DFT results

Q: What does PBE0-D3(BJ) give for gaseous AlCl3(NMe3)?
A: The Al-Cl bond length (central atom to ligand) is 2.118 Å, the Al-N bond length (central atom to ligand) is 2.004 Å, the central Al atomic charge from intrinsic atomic orbitals is 0.95 e and the q_Bader(Al), central atom is 2.44 e.

Task: estimate the r²SCAN result for an O atom (bonded to 4 In; 2.83 Å from the defect) at an O vacancy (charge 0; the missing O was bonded to 3 In and 1 Ga; nearest metals Ga at 1.6 Å, In at 1.9 Å, In at 2.4 Å, In at 2.5 Å and In at 3.7 Å) in a-In-Ga-O (cation ratio In:Ga = 3:1) (remark: such values missed their lab check; a learned potential made the glass).
Answer: ¹⁷O QCC (C_Q) -3.01 MHz and asymmetry ηQ of the quadrupole coupling tensor 0.69

Task: estimate the PBEsol + dilute-defect thermodynamics result for a native Al interstitial in intermetallic ScAl (Pm3̄m, #221) (remark: not checked against measurements; a host atom left its site as it relaxed; may not be converged with the cell's size; may depend on the cell's size).
Answer: effective energy of formation of the defect at low temperature, stoichiometric crystal 3.69 eV

Q: What does harmonic transition-state theory on RPBE//rev-vdW-DF2 give for the reaction Mo((CH3)3CN)2Cl2* → Mo((CH3)3CN)Cl2* + (CH3)3CN* on Mo(110) (remark: a bond is so stretched that an adsorbate may be little more than its pieces; the barrier may be far too high, as the path may not begin at the reactant's lowest pose; it probably has a faster way to split; further bonds break past the saddle)?
A: The log₁₀(k_−1/s⁻¹), reverse step, per site with θ = 1 for each reacting adsorbate, T = 300 °C is 0.0.

Q: What does HSE give for N_O in amorphous In-Ga-Zn-O (In:Ga:Zn = 1:4:1) (at an O site originally bonded to Ga at 1.85 Å, Ga at 1.90 Å, Ga at 2.13 Å, Zn at 2.20 Å) (remark: a learned potential made the glass; not checked against measurements, and a related check on crystals missed; one site in one model; includes a lasting rearrangement of the glass)?
A: The E(+/-) - E_VBM is 2.02 eV.

Q: What does ωB97M-V//ωB97X-D3(BJ) give for the gas-phase dissociative electron attachment e⁻ + Si(NMe2)(OMe)3 → Si(OMe)3 + NMe2⁻ (remark: not checked against measurements)?
A: The thermodynamic threshold (T = 0 K) is 3.99 eV.

Q: What does LC-ωPBE-D3(BJ)/SMD//B3LYP-D4 give for the aqueous Si(GeH₃)₂(OH)-GeH₃ + HF reaction (Si–Ge cleavage, SiGe cluster model) (3 further explicit waters, etchant at 1 mol/L, associative path) (remark: this method missed its lab check; the change with temperature is unreliable; ωB97M-V's barriers for Ge and SiGe are far above those from measured etch rates)?
A: The common logarithm of the transition-state theory (TST) rate per bond per second in 1 molar etchant at 80 °C is -2.3.

Q: What does r²SCAN-D4//PBE0-D3(BJ) give for the gas-phase reaction Si(nPr)(OMe)3 + HF → Si(nPr)F(OMe)2 + MeOH (remark: not checked against measurements)?
A: The enthalpy change of the reaction at 298 K is -45.3 kJ/mol.

Task: estimate the ωB97M-V/SMD//B3LYP-D4 with no outer waters result for [NbO(O₂)(OH)₃(H₂O)]²⁻ in aqueous solution (distorted pentagonal bipyramidal, singlet, ligand bound by 2 O; ligand, in any protonation state: peroxide).
Answer: lowest Wiberg bond order from Nb to the ligand's O 0.62, highest Wiberg bond order from Nb to the ligand's O 0.63, Wiberg index of the niobium–oxo bond 1.62, minimum niobium–hydroxide Wiberg bond index 0.55, max Wiberg BO for Nb–hydroxo bonds 0.57 and WBI for the Nb–O_water bond 0.13

Q: What does DD-PBE0 on HSE06 geometries give for a C atom occupying an O lattice site in β-gallium sesquioxide (C2/m, #12) (charge +1, spin 1/2, on the O site with 3 Ga at a mean 1.87 Å, about Cs symmetry, nucleus: C with 1 O at 1.45 Å and 3 Ga at 1.97 to 2.27 Å, part of the defect and with the most spin) (remark: this charge is never the stable one)?
A: The carbon-13 contact hyperfine coupling is 86.5 MHz, the ¹³C anisotropic hyperfine parameter b (A∥ = a + 2b) is 60.8 MHz and the N↑ − N↓ in the atom's Voronoi cell is 0.613 electrons.

Q: What does rev-vdW-DF2//r²SCAN+rVV10 give for methoxo(methyl)bis(methylcyclopentadienyl)hafnium adsorbed on a full inhibitor layer of (dimethylamino)trimethylsilane (bound by SiMe3(NMe2) → SiC5H14N* + ½ H2; 1.9 per nm²), less one molecule per cell, on clean Ru(0001) surface (1.57 nm² cell) (remark: not checked against measurements)?
A: The molecular E_ads, negative for exothermic adsorption is -1.07 eV.

Q: What does r²SCAN give for an Al atom occupying a Zn lattice site paired with a N atom occupying an O lattice site in wurtzite zinc monoxide (charge 0, Cs symmetry, local vibrational mode: the 4th highest of 9) (remark: its lab check passed, but had no case like this)?
A: The vibrational frequency in the harmonic approximation is 644 cm-1 and the harmonic vibrational frequency with the defect's ¹⁴N replaced by ¹⁵N is 643 cm-1.

Q: What does transition-state theory on rev-vdW-DF2//r²SCAN+rVV10 give for tetrakis(dimethylamido)hafnium adsorbed on a full inhibitor layer of butylphosphonic acid (bound by BuPO3H2 + OH* → PC4H10O3* + H2O; 3.4 per nm²) on amorphous TiO₂ surface with an OH density of 4.1 nm⁻² (1.46 nm² cell) (remark: not checked against measurements; one patch of a glass that a learned potential made; with estimated vibrations)?
A: The Arrhenius E_des for intact molecular desorption at 250 °C is 0.78 eV, the log10 k_des (k_des in s⁻¹) for desorption of the intact molecule at 150 °C is 9.7, the log10 k_des (k_des in s⁻¹) for desorption of the intact molecule at 250 °C is 11.5 and the log10 k_des (k_des in s⁻¹) for desorption of the intact molecule at 350 °C is 12.7.

Task: estimate the a mean-field microkinetic model on rev-vdW-DF2 (worse than guessing on published processes) result for NiSi thermal ALD with alternating NiCl₂ and Si₃H₈ pulses, NiCl₂ first, on NiSi(111) with mixed Ni–Si termination (doses: 10 Pa for 2 s then 100 Pa for 10 s, with 5 s purges) (remark: this model missed its lab check; growth from the precursor alone may be false; some by-products' volatility is assumed; rests on which adsorbates are assumed to crowd each other; the precursor would condense; near this end, growth may be false, as a reactant would probably just condense).
Answer: bottom of the ALD process temperature window, scan of 50–400 °C 150 °C and upper bound of the ALD temperature window, 50–400 °C scan 150 °C

Q: What does harmonic transition-state theory on RPBE//rev-vdW-DF2 give for the reaction CH3CH2CH2C* → CH3CH2CHC* + H* on Al/Rh-terminated RhAl(110)?
A: The log10 of the forward rate constant in s⁻¹ at 200 °C is 4.8, the log10 of the forward rate constant in s⁻¹ at 300 °C is 6.1, the log10 of the forward rate constant in s⁻¹ at 400 °C is 7.0 and the log₁₀(k_−1/s⁻¹), reverse step, per site with θ = 1 for each reacting adsorbate, T = 300 °C is 5.2.

Q: What does scalar-relativistic MP2 give for a single gas-phase pair of neutral Li and Ne atoms (lowest electronic state found, classical scattering by the repulsive part of the potential, by centre-of-mass energy) (remark: not checked against measurements)?
A: The elastic momentum-transfer cross section Qm at 100 eV is 1.18 Å², the elastic momentum-transfer cross section Qm at 300 eV is 0.468 Å², the elastic momentum-transfer cross section Qm at 1000 eV is 0.150 Å² and the elastic momentum-transfer cross section Qm at 3000 eV is 0.0455 Å².

Task: estimate the r²SCAN (VASP) result for Sc_Al at the ISF on the (111) plane in aluminum monophosphide (AlP) (F4̄3m, #216) (charge 0) (remark: not checked against measurements).
Answer: segregation energy at the site closest to the fault plane (negative = bound) -0.084 eV and change in the fault energy per 1% of sites (of the Al sites, estimated for a dilute random solution) -1.8 mJ/m²

Q: What does PBE0-D3(BJ)//ωB97X-D3(BJ) give for the reaction Sn(SH)₄(g) + e⁻ → Sn(SH)₃⁻(g) + SH(g) (remark: not checked against measurements)?
A: The thermodynamic threshold (T = 0 K) is -0.21 eV.

Task: estimate the rev-vdW-DF2 result for adsorbed layer of C atoms on W(110) (1.14 nm² cell) (remark: the surface itself rearranges).
Answer: integral formation energy per adsorbate at 7.0 nm⁻², CH₄(g)/H₂(g) references 0.82 eV, integral formation energy per adsorbate at 10.5 nm⁻², CH₄(g)/H₂(g) references 0.99 eV, integral formation energy per adsorbate at 12.3 nm⁻², CH₄(g)/H₂(g) references 1.11 eV and integral formation energy per adsorbate at 13.2 nm⁻², CH₄(g)/H₂(g) references 1.16 eV

Task: estimate the RPBE//rev-vdW-DF2 result for the reaction SiF₂N(CH₃)₂* → N(CH₃)₂* + SiF₂* on Si-terminated PtSi(011) (axes b < a < c).
Answer: activation barrier relative to the adsorbed reactant 0.66 eV

Q: What does scalar-relativistic MP2 give for an isolated pair of neutral Co and Zr atoms (lowest electronic state found, relative to the separate atoms) (remark: not checked against measurements; far from CCSD(T), as second order isn't enough)?
A: The interaction potential at an internuclear distance of 1.3 Å is 11.75 eV, the interaction potential at an internuclear distance of 1.4 Å is 2.143 eV, the interaction potential at an internuclear distance of 1.5 Å is -3.015 eV and the interaction potential at an internuclear distance of 1.6 Å is -4.858 eV.

Q: What does r²SCAN+rVV10 give for a T-phase (P42/nmc) HfO₂ (100) film with 8 layers of metal ions and vacuum on both sides (indexed on a 3.6 × 3.6 × 5.2 Å cell, with 1 × (O replaced by 2 Cl) on each face per 37 Å² cell) (remark: not checked against measurements; it may have no barrier to the lower form; rough, as the bare film leaves this phase; only metastable)?
A: The reaction energy relative to the bare film per O replaced by 2 Cl, consuming HCl and releasing H₂O (negative if favorable) is -2.083 eV.

Q: What does r²SCAN-D4//ωB97X-D3(BJ) give for the gas-phase EI fragmentation pathway MoClBr₃ + e⁻ → MoBr₃ + Cl⁺ + 2e⁻ (remark: not checked against measurements)?
A: The thermodynamic threshold (T = 0 K) is 16.73 eV.

Q: What does ωB97M(2)//PBE0-D3(BJ) give for the gas-phase reaction Si5H12 + NH3 → Si(SiH3)3(NH2) + SiH4 (remark: not checked against measurements; the barrier from the reactants' complex may be much higher)?
A: The enthalpy of activation at 298 K (one step, relative to separated reactants) is 172.1 kJ/mol.